Simulation summary

crystal, space group, functional, volume [Å³/atom]
hexagonal TiNbAl, No. 194, SCAN+rVV10, 17
cubic NaPbIrH6, No. 216, HSE06, 11